Compound & Space group & System & Theory & Remark & Result \\
\hline
monoclinic CrNbS5 & P21/m, #11 & ultrathin sheet, 2 layers & HISS & - & net magnetization 0.4 μ_B/atom \\
triclinic ReWTe4 & P-1, #2 & ultrathin sheet, 1 layer & rev-vdW-DF2 & - & E_f 0.0 eV per atom \\
triclinic CrW3B4 & P1, #1 & gallium-on-boron substitution (site 4 of 4), 1 in 16 & GGA-PBEsol & - & substitution energy E_sub 2.5 eV \\
B4PN3 & Imm2 & - & r²SCAN+rVV10 & doubtful: the cell and its end members may not have kept one structure & energy relative to the composition-weighted average of BN and BP in their Fmm2 forms 310.9 meV atom⁻¹ \\
trigonal SnPbK2As2 & P3m1, #156 & - & GGA-PBEsol & - & softest optical mode frequency at q = 0 (negative if unstable) 32.18 cm⁻¹ \\
TiTaCo2Al4 & P4mm & Zn substituting for Al (next to 4 Co and 4 Ti), 12.5% Zn & HISS & - & density of states within about 0.4 eV of the Fermi energy 0.387 states/eV per atom \\
BaHgAsF & P4/nmm & (100) surface, 6.7 Å film & HSE & - & ionization energy 3.7 eV \\
monoclinic In2SrBa2As2P2 & Cm, #8 & - & HSE & - & calculated band gap Eg 1.0 eV \\
half-Heusler NiMnSb & F-43m & Pd substituting for Ni, 1 in 8 & GGA-PBEsol & - & density of states within about 0.4 eV of the Fermi energy 0.305 states/eV per atom; spin polarization near the Fermi level 64.17 %; M_tot per cell 32 Bohr magnetons; maximum local spin moment 3.660 Bohr magnetons \\
monoclinic Ti3Si5C8 & Cm, #8 & aluminum-on-silicon substitution (site 5 of 5), 1 in 10 & MACE-MPA-0+D3(BJ) (machine-learned potential) & - & substitution energy E_sub 0.9 eV \\
hexagonal Ag3Pt2La & P6/mmm, #191 & neutral lanthanum vacancy defect, 36-atom cell & r²SCAN & - & mean outward NN displacement Δr around the defect 0.132 Å; maximum host-atom displacement 0.132 Å \\
tetragonal Mn3Cr2V & P4/mmm, #123 & - & SG4 & - & density of states within about 0.4 eV of the Fermi energy 1.336 states/eV per atom \\